Simulation summary

NbTi<sub>5</sub>Si<sub>6</sub> in Immm, Ge<sub>Si</sub> (site 1 of 3), 1/12 substitution by optB88-vdW => density of states within about 0.4 eV of the Fermi energy 0.604 states/eV per atom